DFT results

[MS2] Ge2SeS, two-dimensional crystal: conduction band minimum below the vacuum level = 3.35 eV
[HSE06+D3(BJ)] lithium indium telluride (LiInTe2) (P3m1), (11-20) slab, 6.8 Å film: conduction band minimum below the vacuum level = 3.95 eV
[PBEsol] La2CdSnO6 (P21/c), (001) surface, 12.0 Å film: conduction band minimum below the vacuum level = 3.62 eV
[PBE+U] anatase titania (I41/amd), (1 1 0) slab, 5.4 Å film: conduction band minimum below the vacuum level = 4.03 eV [experiment: TiO2 (anatase, I41/amd): electron affinity 3.9 eV]
[PBEsol] rock-salt tin(II) telluride (Fm-3m), (0 0 1) slab, 6.3 Å film: conduction band minimum below the vacuum level = 3.41 eV [experiment: SnTe (Fm-3m): electron affinity 4.2 eV (8e+20 carriers per cm³, from Al-Al2O3-SnTe junction, tunnelling)]
[PBEsol] zinc-blende SiSn, (1 1 0) slab, 8.6 Å film, hydrogen-capped: conduction band minimum below the vacuum level = 3.49 eV
[HSE06@PBE] Sn2SSe3 (Pc), two-dimensional crystal, 1 layer (remark: doubtful): conduction band minimum below the vacuum level = 4.92 eV
[PBEsol+D3] Ga3PSb2 (I-4m2), (100) surface, 4.2 Å film: conduction band minimum below the vacuum level = 4.19 eV